formula  case  method  remark  result
O vacancy with 2 La in place of 2 Hf beside it near the interface of monoclinic HfO2(001) on amorphous SiO2  within monoclinic HfO2, 0.7 Å away from interface no. 1  TASK  one site in one model; shallow levels aren't counted  stable charge state with the Fermi level at the VBM of monoclinic HfO2 0.00 e; q_stable (EF at CBM of m-HfO2) -3 e
InGaZnO4 (amorphous)  O vacancy holding one H (charge 0; as H on metal; the missing O was bonded to 1 In and 3 Zn; nearest metals In at 1.6 Å, Zn at 2.2 Å, Zn at 2.3 Å, Zn at 3.0 Å and In at 3.2 Å)  hybrid DFT (HSE06)  not checked against measurements; a learned potential made the glass; it may ionize in a larger cell  ΔE vs. the mean of the q+1 and q−1 charge states (state q never stable if ΔE > 0) 0.76 eV
m-HfO2 (001) slab in vacuum (P21/c, 6 cation layers)  2×1 cell, bare, doped with 1 Ti for Hf per 53 Å² cell, dopants in the outermost cation layer  LDA on r²SCAN+rVV10 geometries  the same calculation in r2SCAN+rVV10 missed its lab check  titanium segregation energy E_seg (zero at mid-film, negative = more stable) -0.600 eV per Ti
bare Ge(111), with adatoms and rest atoms (2×2)  -  r²SCAN+rVV10  a thin slab's edges, which may be those of its other face  valence band maximum relative to vacuum -4.66 eV; conduction band edge position with respect to the vacuum level -4.33 eV
amorphous Al2O3 on amorphous InGaZn4O7  model's 6 O atoms bonded to four Al in the amorphous Al2O3 in a stack  PBEsol on HSE06 geometries  atoms' shifts narrowly missed their lab check; one small model of the interface; includes this model's interface dipole  mean initial-state O 1s BE shift vs. the mean line inside the a-InGaZn4O7 -0.64 eV; minimum initial-state ΔBE(O 1s) vs. mean line in the a-InGaZn4O7 interior -1.04 eV; highest initial-state contribution to the oxygen 1s binding-energy shift relative to the mean line inside the a-InGaZn4O7 -0.05 eV
a single Rh adatom at a B step (with a triangular microfacet), with W in every second site of its edge, of Rh(111)  -  transition-state theory on r²SCAN+rVV10 with PBEsol's prefactor  this method missed its lab check on barriers; the slab's magnetism may be an artefact; the added element's arrangement is assumed  periphery-diffusion hopping rate per path along the foot of the step at 25 °C 1.7e-06 s⁻¹; periphery-diffusion hopping rate per path along the foot of the step at 100 °C 0.0074 s⁻¹; periphery-diffusion hopping rate per path along the foot of the step at 250 °C 100 s⁻¹; periphery-diffusion hopping rate per path along the foot of the step at 400 °C 21000 s⁻¹
gaseous SiH2(iBu)  name: dihydrido(isobutyl)silicon  ωB97X-D3(BJ)  -  Hirshfeld partial charge on silicon 0.21 e; stockholder (Hirshfeld) charge on each H atom attached solely to the central Si -0.08 e; Hirshfeld charge on the isobutyl ligand -0.05 e; Hirshfeld Nα − Nβ for the Si atom 0.80; integrated spin density per monoatomic H ligand of the central Si (Hirshfeld partitioning) 0.05; Hirshfeld spin population on the isobutyl ligand 0.11
gas-phase oxidative addition Rh(C2H4)Cp + CH3CH2I → Rh(C2H4)(C2H5)CpI  -  PBE0-D3(BJ)//ωB97X-D3(BJ)  the same calculation in ωB97M-V missed its lab check on transition metals' reaction enthalpies  ΔH_rxn at 298 K -149.0 kJ/mol